Computed values

tetragonal La2NBi (P4/nmm, #129) | DFT (r2SCAN) | E_f: -1.5 eV per atom